DD-r²SCANH with spin-orbit coupling run on LaCuOSe in P4/nmm finished: bandgap difference (lowest direct − fundamental, DD-r2SCANH) = 0.00 eV
DD-r²SCANH with spin-orbit coupling run on CaLaI₅ in Cmcm, orthorhombic finished: bandgap difference (lowest direct − fundamental, DD-r2SCANH) = 0.18 eV